Calculated properties

Formula, Space group, System, Theory, Remark, Result
H/Ge(111) at a coverage of one H on every top-layer Ge atom, -, "etch step Cl2(g) → Cl (on a further Ge) + Cl (on a further Ge), with the surface's Ge-Ge and Ge-Ge parted, and Ge-H formed (the first reaction of Cl2 near the Ge-Ge back bond of (*Ge)GeCl3; once the site has reacted with 2 HCl), 1.25 nm² cell", HSE06-D3(BJ)//r2SCAN+rVV10, r2SCAN+rVV10 missed its lab check on barriers; another bond may react more easily; its electronic state is in doubt, activation barrier relative to the adsorbed reactants 0.99 eV; ETS (relative to separated reactants) 0.69 eV; backward barrier 1.38 eV; overall activation energy (maximum energy increase from any state to any subsequent state) 0.99 eV
InAl3P4, P-43m, "Fe_Al, an ordered alloy", r2SCAN with HSE06 band edges, a charge may not be stable; this method missed its lab check, most positive stable charge 1 e
t-PbZr0.5Ti0.5O3(001) (space group P4mm) between TiN(001) electrodes in short circuit, -, "16 cation planes thick, ending in (Zr,Ti)O2 below and PbO above, ordered alloy, rock-salt TiN strained to fit the film, abrupt single-domain model, polarized toward the top interface", r2SCAN+rVV10, the same calculation in HSE06 missed its lab check; the electrode is strained by up to 5.5%; sensitive to spin, electron barrier Φe at the interface with negative bound polarization charge 0.36 eV; electron Schottky barrier height with polarization pointing toward the interface 0.42 eV; hole Schottky barrier height with polarization pointing away from the interface 2.45 eV; φBp at the interface where P points from the film into the electrode 2.38 eV
bare TiN(100) surface, -, "ordered monolayer of the thiol C12H23F3S (R-SH → RS* + ½ H2, R = 12,12,12-trifluorododecyl), 4.48 molecules per nm², 2 per cell", rev-vdW-DF2, -, count of tail torsion angles in the gauche state 0 per cell; average number of bonds formed with the substrate 2 per molecule; bond length ⟨r(S_mol–Ti_surf)⟩ 2.62 Å
rhombohedral lanthanum aluminate, -, "Sb_Al, net spin 0 μB at charge +2 and 1 μB at charge +1", DD-r2SCAN, one charge is never the lowest (negative U), configuration-coordinate difference ΔQ between the q = +2 and q = +1 equilibrium geometries 1.63 amu^½ Å; maximum atomic displacement between charge states +2 and +1 0.12 Å
gallium arsenide, -, "Mn_Ga, charge 0, spin 2, about C3v symmetry, nucleus: As with 4 Ga at 2.44 to 2.45 Å, 6.21 Å from the atom with the most spin, mean of 6 alike", HSE06 hybrid DFT, the isotropic part lacks core polarization; in a test radical the isotropic part was over 25% off the all-electron value, ⁷⁵As principal hyperfine coupling constant of smallest magnitude 3.96 MHz; ⁷⁵As principal hyperfine coupling constant of intermediate magnitude 4.67 MHz; largest-magnitude principal value of the ⁷⁵As hyperfine tensor 5.68 MHz
a-Ga-Zn-O (cation ratio Ga:Zn = 1:5), -, "Zn atom (bonded to 4 O; 3.06 Å from the defect) at an O vacancy holding two H (charge +2; as one H on metal and a hydroxyl; the missing O was bonded to 4 Zn; nearest metals Zn at 1.9 Å, Zn at 1.9 Å, Zn at 2.3 Å, Zn at 2.9 Å and Zn at 3.1 Å)", LAK on r2SCAN geometries, such values missed their lab check; a learned potential made the glass, zinc-67 quadrupolar coupling C_Q 18.6 MHz
an O vacancy near the interface of SiO2 on the polar faces of 4H-SiC (model 3), -, "2.3 Å into the amorphous SiO2 from interface 2, the C face, (000-1), of 4H-SiC against SiO2, at a site bonded to 2 Si", HSE06 hybrid DFT, one site in one model, total spin magnetization in charge state +2 0.00 μB; minimum Si–Si distance across the vacancy (q = +2) 4.10 Å
rhodium aluminide, Pm-3m, "Ir diffusion by exchange with a vacancy, starting from Ir on Al's site and a vacancy of Al, whose lowest pair has Ir moved to Rh's site, rich limits set by the pure elements or spontaneous vacancies, ignoring other compounds", optB86b-vdW on r2SCAN geometries, the same calculation in r2SCAN missed its lab check; an upper bound; diffusion in real samples may be far faster, Rh-rich activation energy for diffusion via equilibrium vacancies 1.88 eV; Al-rich activation energy for diffusion via equilibrium vacancies 3.61 eV
the reaction Co(iPr-amd)2* → Co(CH3CH(CH2)NC(CH3)NCH(CH3)CH3)(iPr-amd)* + H* on Co/Si-terminated CoSi(100) precovered with 10.2 H per nm², -, "1.56 nm² cell, iPr-amd: N,N'-diisopropylacetamidinate", r2SCAN+rVV10//rev-vdW-DF2, "the same calculation in rev-vdW-DF2 missed its lab check on clean surfaces' barriers; the energy of spin polarization is rev-vdW-DF2's; the clean surface was searched harder than the layer; the slab's lower magnetic state isn't used; may be bound too weakly, as this method favours another spin", ΔETS relative to the clean surface (gas-phase reference for both) 2.39 eV
the transition state for diffusion of N into the Rh(100) surface, -, "the most weakly bound atom of an adsorbed layer of 5.2 N atoms/nm² (3 per cell), with the others left on the surface, between its most stable site up to 2.15 Å deep and that 2.15 to 4.3 Å deep", rev-vdW-DF2, -, "frozen-host vibration frequency of the nitrogen atom for the softer of its two modes transverse to the path 578 cm⁻¹; ν⊥(N) (higher of two modes perpendicular to the path, fixed host) 755 cm⁻¹"
amorphous Al2O3 with 7.2 OH per nm², -, "F atom (in a molecule with no bond to the surface; bonded to C; F-C 1.31 Å; one of 4 alike) of intact adsorbed hexafluorobutadiene, coverage 0.90 per nm²", PBEsol ΔSCF on r2SCAN+rVV10 geometries, "not checked against measurements; one small patch, and a learned potential made the glass; the surface is metastable, as it has a lower form", shift in F 1s binding energy relative to F–C in gaseous C4F6 at 1.31 Å bond length -1.42 eV
W on Mo's site beside an adatom of H in free-standing monolayer 2H-MoTe2, -, -, HSE06 hybrid DFT, "the same atoms are lower as another defect; such sites, shapes and spins missed their lab check", "total spin magnetization for charge state +1 0.0 μB; d_min(W–Te) in charge state +1 2.70 Å; q_Bader(W), charge state +1 0.72 e; d_min(H–Mo) in charge state +1 1.73 Å; height of the H atom above the outermost atomic plane (q = +1) 0.02 Å; q_Bader(H), charge state +1 -0.21 e"
a-In-Ga-O (cation ratio In:Ga = 2:1), -, "O atom (neighbours Ga at 1.85 Å (which has 4 O), In at 2.08 Å (5 O), In at 2.31 Å (5 O); 2.19 Å from the defect) at an O vacancy (charge +2; the missing O was bonded to 2 In and 2 Ga; nearest metals In at 2.1 Å, Ga at 2.2 Å, In at 2.2 Å, Ga at 2.5 Å and Ga at 3.7 Å)", r2SCAN ΔSCF, "not checked against measurements; a learned potential made the glass; without the cell's charged background, about 0.2 eV higher per unit of positive charge", O 1s core-level binding energy shift relative to the O average in the defect-free film 0.49 eV
a-In-Ga-O (cation ratio In:Ga = 1:5), -, "Ga atom (bonded to 4 O; 2.63 Å from the defect) at interstitial H (charge +1; as a hydroxyl; nearest metals Ga at 2.4 Å, Ga at 2.6 Å, Ga at 2.7 Å, In at 2.8 Å and In at 2.9 Å)", r2SCAN meta-GGA, such values missed their lab check; a learned potential made the glass, ⁷¹Ga quadrupole coupling C_Q (eQV_zz/h) 12.3 MHz; EFG asymmetry parameter η 0.86
Al2O3 on In3GaZn2O8 (both amorphous), -, O atom (bonded to 2 Al at 1.74 to 1.78 Å with an angle of 121°; 2.4 Å from the defect's centre; 0.4 Å into the amorphous In3GaZn2O8 from the interface) at C on O's site with added H (charge +5; 0.7 Å into the amorphous In3GaZn2O8 from the interface) in a stack, r2SCAN ΔSCF on HSE06 geometries, atoms' shifts narrowly missed their lab check; one small model of the interface; includes a wider rearrangement of the stack; an unsure alignment; atoms move off their sites, "ΔBE (O 1s, same atom, with defect minus without) -0.73 eV"
siloxane-bridged bare quartz SiO2(0001) (α phase), -, "one impact of a neutral 25 eV H atom, incident along the normal, aimed at a point 0.1 Å from the highest Si atom, on a line that passes 1.57 Å from O at the top and 1.51 Å from O 0.1 Å below the top, slab at 0 K", r2SCAN molecular dynamics, "the pseudopotentials make the closest collision's repulsion too low; one trajectory, not a mean", "max. H depth relative to the highest host atom (positive below, negative above) -0.06 Å; closest-approach distance r_min of the projectile to any oxygen atom 1.42 Å; closest-approach distance r_min of the projectile to any silicon atom 0.71 Å; highest recoil energy among the slab's silicon atoms 2.45 eV; highest recoil energy among the slab's oxygen atoms 1.07 eV"
carbon, Fd-3m, "Be_C–O_C complex, charge -1, spin 1/2, about Cs symmetry, nucleus: C with 4 C at 1.54 to 1.55 Å, 2.52 Å from the atom with the most spin, mean of 2 alike", PBEsol on HSE06 geometries, -, ¹³C Fermi contact term a 11.3 MHz; dipolar ¹³C hyperfine coupling constant T (A∥ = a_iso + 2T) 1.29 MHz; N↑ − N↓ in the atom's Voronoi cell 0.010 electrons
ferroelectric orthorhombic hafnium oxide, -, "Y_Hf–Zr_Hf complex, charge +1, spin 1, about C1 symmetry, nucleus: O with 2 Hf at 2.10 to 2.14 Å, 1 O at 2.31 Å and 1 Y at 2.37 Å, 4.39 Å from the atom with the most spin", HSE06 hybrid DFT, the electron may be partly the host's own, ¹⁷O A_iso -27.0 MHz; uniaxial hyperfine constant b of the oxygen-17 nucleus (A∥ = a + 2b) -46.0 MHz; quadrupolar coupling constant χ of oxygen-17 -9.78 MHz; EFG asymmetry parameter η 0.13; N↑ − N↓ in the atom's Voronoi cell 0.586 electrons; s-orbital spin population in the atom's PAW sphere 0.011 electrons
dissociation of adsorbed C2H5 into adsorbed CH3 and CH2 on the Al-terminated NiAl(100) surface, -, -, rev-vdW-DF2, -, "breaking C–C bond length in the transition state 2.16 Å; abs(ν_imag) at the TS, rigid slab 519 cm⁻¹; Bader charge on the adsorbate in the transition state (net) -1.25 e; ZPE correction to Ea,fwd -0.12 eV"
decomposition of adsorbed Mo(NH)(PF3)2 to adsorbed Mo(NH)(PF3) and PF3 over the Mo/N-terminated (001) surface of β-Mo2N, -, -, harmonic transition-state theory on optB88-vdW//rev-vdW-DF2, "the same calculation in rev-vdW-DF2 missed its lab check on barriers; only an estimate, as no saddle converged", "log10 kf(200 °C) in s⁻¹ 8.2; log10 kf(300 °C) in s⁻¹ 9.0; log10 kf(400 °C) in s⁻¹ 9.6; common logarithm of the rate constant of the back reaction in s⁻¹ per site, at 300 °C and unit coverages 8.7"
"Hf0.5Zr0.5O2:(Ga,P) in the polar Pca2₁ phase, on 6.25% and 6.25% of cation sites respectively", -, "stress-free, one quasi-random Hf14Zr14Ga2P2O64 cell", r2SCAN+rVV10, -, crystallographic density 7.739 g cm⁻³; effective polar-mode frequency 293 cm⁻¹
gas-phase dissociative electron attachment e⁻ + SbCl2(OtBu) → SbCl(OtBu) + Cl⁻, -, -, CCSD(T)//ωB97X-D3(BJ), not checked against measurements, reaction threshold energy from thermochemistry at 0 K -0.01 eV
4H-silicon carbide, -, "C_Si–F_C complex, 4H polytype, charge +2, spin 1/2, on the hexagonal site of Si and the quasi-cubic site of C, about Cs symmetry, nucleus: Si with 4 C at 1.87 to 1.92 Å, 2.69 Å from the atom with the most spin, mean of 2 alike", HSE06 hybrid DFT, the isotropic part lacks core polarization, smallest-magnitude principal value of the ²⁹Si hyperfine tensor -67.9 MHz; median-magnitude eigenvalue of A(²⁹Si) -69.5 MHz; ²⁹Si A-tensor eigenvalue of greatest magnitude -82.1 MHz
magnesium aluminate, Fd-3m, "spinel structure, in shear on (111) along [-1-12], other stresses relaxed", RPBE, not checked against measurements; in r2SCAN an instability sets in before the peak, engineering shear strain at peak shear stress 31.5 %
single He atom inserted into amorphous Ti35Al15N50, -, "in one cell, at the highest saddle of the easiest endless path, with nearby atoms Ti 1.81, Ti 1.93, N 2.02, N 2.08 Å away, without zero-point energy", RPBE on rescaled r2SCAN geometries, not checked against measurements; for H in metallic glasses such barriers are mostly above the measured ones; a learned potential made the glass, "permeation activation energy E_perm per helium atom, from the gas phase 2.97 eV; diffusion barrier 1.93 eV"
amorphous Ga-Zn oxide (Ga:Zn = 1:1), -, "Zn atom (neighbours O at 1.95, 1.95 and 2.04 Å; H at 1.59 Å; nearest metal Zn at 2.98 Å; 1.59 Å from the defect) at interstitial H (charge -1; as H on metal; nearest metals Zn at 1.6 Å, Ga at 2.1 Å, Ga at 2.4 Å, Zn at 3.0 Å and Zn at 3.1 Å)", r2SCAN meta-GGA, "not checked against measurements; a learned potential made the glass; usually not the lowest form at this charge; without the cell's charged background, about 0.2 eV higher per unit of positive charge; with the core hole its sign may differ", "ΔEB(Zn 1s, initial state) with respect to the pristine-film Zn average 0.01 eV; initial-state Zn 1s core-level binding energy shift relative to the same atom in the defect-free structure 0.23 eV"
ScAl7N8, Cm, "Bi_Sc, an ordered alloy", DD-RSH-CAM, -, "nearest-neighbour distance dNN of Bi (neighbour: N), charge +2 2.04 Å; bismuth displacement from the lattice site in the +2 charge state 0.03 Å; nearest-neighbour distance dNN of Bi (neighbour: N), charge +1 2.14 Å; bismuth displacement from the lattice site in the +1 charge state 0.07 Å; nearest-neighbour distance dNN of Bi (neighbour: N), charge 0 2.16 Å; bismuth displacement from the lattice site in the 0 charge state 0.17 Å"
gaseous Hf(OiPr), -, name: isopropoxohafnium, binary-encounter-Bethe (BEB) theory on G0W0 levels//ωB97X-D3(BJ), not checked against measurements, "σ_ion (total, electron impact, 8 eV) 1.32 Å²; σ_ion (total, electron impact, 10 eV) 2.82 Å²; σ_ion (total, electron impact, 12 eV) 4.14 Å²; σ_ion (total, electron impact, 15 eV) 6.17 Å²; σ_ion (total, electron impact, 20 eV) 9.66 Å²; σ_ion (total, electron impact, 30 eV) 14.0 Å²"
"amorphous multicomponent oxide with In, Ga and Zn cations in a mole ratio of 2:1:1", -, "O atom (of a hydroxyl; neighbours Zn at 2.02 Å (which has 4 O), In at 2.11 Å (6 O); H at 0.973 Å; 0.97 Å from the defect) at interstitial H (charge -1; as a hydroxyl; nearest metals Zn at 2.6 Å, Ga at 2.7 Å, In at 2.7 Å, In at 2.7 Å and Zn at 3.1 Å)", r2SCAN ΔSCF, "a learned potential made the glass; it may ionize in a larger cell; metals trap two of the electrons, and in HSE06 such forms are almost never as stable as charge +1; without the cell's charged background, about 0.2 eV higher per unit of positive charge", O 1s core-level binding energy shift relative to the O average in the defect-free film 0.60 eV
interstitial H near the interface of Al2O3 on In-terminated InP(001), -, "1.5 Å into the InP from interface 2, the lower cation-terminated (001) face of InP against Al2O3, bonded to 1 P at charge +1, bonded to 2 In at charge -1", HSE06 hybrid DFT, one site in one model, "total spin magnetization in charge state +1 0.00 μB; length of the shortest bond formed by the H atom, with P, charge state +1 1.417 Å; intrinsic atomic orbital (IAO) partial charge of H in charge state +1 0.00 e"
the reaction Ta(NH2)Cp(CO)2* → TaCp(CO)2* + NH2* on N-terminated ε-TaN(10-11), -, -, optB88-vdW//rev-vdW-DF2, this method puts whole depositions too far uphill; a pose with a barely broken bond is lower, reaction energy with each species adsorbed separately -0.73 eV